Calculated properties

OsIrO₂Br₄ (C2/m) by optB86b-vdW (remark: the magnetic order is undecided) -> largest atomic moment 0.13 μB, magnetisation 0.01 T, lead of parallel spins over the best other order 4 meV per magnetic atom